First-principles data

Calculations on the (11-20) surface of HfZrO (space group P3m1) (4.8 Å film) with DFT (r2SCAN) yield a vacuum work function of 3.23 eV.
With SCAN+rVV10, we obtain for a (001) slab of Ba₂InTe₄ (space group P2₁/m, no. 11) (film thickness 9.3 Å) (remark: doubtful) a vacuum work function of 3.19 eV.
With AM05, we obtain for Sc_Ag in chalcopyrite AgInSe₂ (1-in-10 replacement) (remark: doubtful: the moment doesn't fit the electron count, so bands are partly filled on this k-mesh) a total spin magnetic moment of the cell of 0.716 Bohr magnetons and a maximum spin magnetic moment on a single atom of 0.167 Bohr magnetons.
Calculations on ordered Al₀.₁₂₅In₀.₂₅Ga₀.₆₂₅As₀.₈₇₅Sb₀.₁₂₅ (space group Pm, no. 6) with DFT (r2SCAN) yield a mixing enthalpy with respect to Pm In₃Ga₅As₇Sb and Pm Al₃Ga₅As₇Sb of 8.448 meV per atom.
With hybrid DFT (HSE06), we obtain for W_Mo⁰ in TaNb₂W₄Mo (space group Pmmm, no. 47) (32-atom supercell) a density of electronic states g(E) within roughly 0.4 eV on either side of the Fermi level of 0.442 states/eV per atom.
Calculations on a (100) slab of SrFe₂NAs (space group Cmcm, no. 63) (film thickness 7.7 Å) with DFT (r2SCAN) yield a net spin moment of 1.01 μ_B/atom.
With DFT (LDA), we obtain for a sheet of Ga2SeS (space group P2/m) (1 layer) an electron affinity of 4.19 eV.
Calculations on Hᵢ⁰ in NbPt₇ (space group C2/m, no. 12) (Pt-rich environment, 32 atoms per supercell) with DFT (PBEsol) yield an E_f of 0.40 eV.
With DFT (r2SCAN), we obtain for a (101) slab of AgCu₉ (space group P4/mmm, no. 123) (film thickness 5.1 Å) (remark: doubtful: the k-mesh, or the interpolation on it, may be too coarse) a density of electronic states g(E) within roughly 0.2 eV on either side of the Fermi level of 0.300 states/eV per atom.
With DFT (r2SCAN), we obtain for Ga₆PAs₅ (space group C2, no. 5) a conduction-band effective mass of 0.06 mₑ.
Calculations on Ba₂H₃I (space group P3̄m1, no. 164) with WC yield a calculated maximum gap around the Fermi energy of 2.079 eV and a calculated ε(lowest unoccupied) − ε(highest occupied) of 2.079 eV.
With MS-PBEl, we obtain for ordered SrNi₂Ge₀.₅Si₀.₅ (space group P3̄m1, no. 164) a density of electronic states g(E) within roughly 0.4 eV on either side of the Fermi level of 0.570 states/eV per atom.
Calculations on Ta12Sn3Au (space group Fm-3) with r2SCAN+SOC yield a calculated band gap of 0.00 eV.
With hybrid DFT (HSE06), we obtain for a (001) slab of Ti₆Ru₅Ir (space group Immm, no. 71) (film thickness 6.5 Å) a calculated band gap of 0.00 eV.
Calculations on Sb substituting for S in BaLa2S4 (space group I-42d) (1 in 16) with optB88-vdW (remark: doubtful: the moment doesn't fit the electron count, so bands are partly filled on this k-mesh) yield a total spin magnetic moment of the cell of 0.776 Bohr magnetons and a maximum spin magnetic moment on a single atom of 0.304 Bohr magnetons.
Calculations on the (101) surface of CaWO4 (space group I41/a) (4.7 Å film) with hybrid DFT (HSE06) yield a surface energy per unit area of 0.40 J m-2.
Calculations on the (001) surface of La4YSe5 (space group I4/m) (11.9 Å film) with HSE12s (remark: doubtful) yield a density of electronic states g(E) within roughly 0.2 eV on either side of the Fermi level of 0.484 states/eV per atom.
Calculations on As_Se (site 7 of 8) in ordered TaW₀.₅Mo₀.₅Se₄ (space group P1, no. 1) (1-in-16 replacement) with r2SCAN+rVV10 yield an energy of substitution of 1.72 eV.
Calculations on Ca6GaAu7 (space group R3) (close pair) with MACE-MPA-0 (machine-learned potential) (remark: doubtful: the cells may differ in a second way, such as a distortion that only some of them made, so their differences needn't come from the stated change) yield a defect–defect interaction energy (negative if attractive) of -0.255 eV.
Calculations on a (110) slab of ordered Ta₂W₂.₅Mo₀.₅ (space group P4/mmm, no. 123) (film thickness 4.5 Å) with DFT (r2SCAN) yield a mean nearest-neighbor separation of 2.641 Å, a separation of the film's two opposite outermost atomic planes of 2.216 Å and a minimum distance between any two atoms of 2.557 Å.
With DFT (r2SCAN), we obtain for the (001) surface of Y2HfO5 (space group Cmcm) (16.1 Å film) a calculated band gap of 3.63 eV.
With DFT (PBEsol), we obtain for ZnGeWO6 (space group P-31c) a direction-averaged optical dielectric constant of 6.006, a n_∞ (orientational average) of 2.451 and a refractive index difference n_e − n_o of -0.044.
Calculations on Laᵢ⁰ in La₂YPt₂ (space group P4/mbm, no. 127) (relative to the pure elements, supercell of 30 atoms) with DFT (r2SCAN) yield an E_f of 3.10 eV.
Calculations on V_Cu⁰ (next to 1 Co and 5 Cu) in ordered Ta₀.₅Nb₀.₅CoCu (space group Cm, no. 8) (relative to the pure elements, supercell of 36 atoms) with r2SCAN+rVV10 yield an E_f of 1.54 eV.